Computed values

- Ta2VO6 (space group Pbcn): r2SCAN+U bulk modulus K 163 GPa
- ZrRuSe (space group F-43m): G0W0 from r2SCAN, with spin-orbit coupling where it matters, averaged at 300 K, over all directions average electron effective mass m_e* from G0W0 0.18 m_e
- Zn4SiO6 (space group I-4), carriers: electrons: a thermal average over PBEsol's bands (fitted to HSE06's) HSE06 conductivity effective mass of electrons 0.319 m_e
- BaRu2Ge2 (space group I4/mmm), spin-orbit: if heavy: anisotropic Eliashberg theory in r2SCAN anisotropic Eliashberg T_c (r2SCAN, with any spin-orbit correction) 0.0 K
- Ca2TeF2 (space group P-3m1): r2SCAN shear modulus 28 GPa, elastic modulus 72 GPa
- Cs4HgGa12Sb6P4 (space group I-42m): r2SCAN formation energy from the elements -0.35 eV/atom
- ZnSnS2 (space group P63mc): r2SCANh V/N 23.2 Å³/atom
- RbMn4O8 (space group P21/m): r2SCAN V/N 10.9 Å³/atom
- CdGaAsS (space group Pmm2): HSE06 V/N 24.1 Å³/atom
- zinc thioaluminate (space group Fd-3m): HSE06 calculated E_g^dir 3.46 eV
- HfS (space group P63/mmc): r2SCAN formation energy from the elements -1.39 eV/atom
- NaVMoO6 (space group P1): r2SCAN+rVV10 shear modulus 41 GPa, elastic modulus 104 GPa
- K2AgAu2 (space group Immm), (001) facet: PBEsol workfunction 1.65 eV
- MnAlSi (space group P4/mmm), carriers: holes: HSE06 with spin-orbit coupling where it matters, averaged at 300 K, over all directions HSE06 mean hole effective mass m_h* 1.48 m_e
- GeSi2As (space group P-3m1), temperature: 300: r2SCAN+D4 maximum directional lattice thermal conductivity at 300 K from the Boltzmann transport equation with r2SCAN 58.68 W/(m·K), average lattice thermal conductivity κ_L at 300 K without isotope scattering (Boltzmann transport equation, r2SCAN) 44.61 W/(m·K), 4-phonon to total scattering rate ratio for heat-carrying modes (phonon BTE, r2SCAN, 300 K) 7.4 %, MFP below which phonons contribute 50% of κ_lat at 300 K (r²SCAN, BTE) 192.1 nm, lattice thermal conductivity along the a axis at 300 K from the Boltzmann transport equation with r2SCAN 58.68 W/(m·K), κ_L along b at 300 K (r2SCAN, phonon BTE) 58.68 W/(m·K)
- La2Si2As2P3H (space group P2_1): r2SCAN decomposition energy (negative if stable) 12 meV per atom